DFT results

Formula	Space group	System	Theory	Result
chromium monogermanide (CrGe)	P213, no. 198	(110) surface	r2SCAN meta-GGA	electron work function 4.7 eV
WTeO6	P21/c, no. 14	-	r2SCAN+rVV10	magnetization M 0.0 μ_B/atom
Hf4MoC3N2	R-3m	-	r2SCAN meta-GGA	calculated band gap E_g 0.0 eV
Li4Mo3O8(001) slab	C2, no. 5	-	r2SCAN+U	adsorption energy of atomic hydrogen on a surface anion -0.45 eV